Simulation summary

yttrium titanium oxysulfide in #139 by r²SCAN → volume per atom 14.8 Å3/atom
InSbTe₂ in #160, (011̄8) facet by r²SCAN → E_surf 0.18 J m⁻²
ordered CuIn₀.₅Ga₀.₅Te₂ in #82 by r2SCAN+rVV10 → mass per unit volume 6.02 g/cc, energy above the lowest-energy combination of other phases 4 meV/atom, cohesive energy 3.32 eV per atom
Zn₂AuF₅ in #15 by r2SCAN0 → total magnetic moment per atom 0.00 μB/atom
Sc₅Sb₄S in #87 by Meep, on r2SCAN+rVV10 → WGP ER (λ = 248 nm) 25.7 dB, wire-grid transmission for the passed polarisation at 248 nm 44 %
disilver chromate in #62 by r²SCAN → total magnetic moment per atom 0.00 μB/atom
NaInSn₂ in #19, temperature: 300, carriers: holes, doping: 19 by r²SCAN → ratio of POP to total scattering rate for holes in the pristine crystal at room temperature 88 %, polar optical phonon scattering rate of holes in the pure crystal at room temperature 16.8 per ps, deformation potential constant for holes 1.5 eV, high-frequency dielectric constant ε_∞ used in the AMSET calculation 21.1
Sr₆ScAl(BO₃)₆ in #148 by r2SCANh → ε(0) 9.9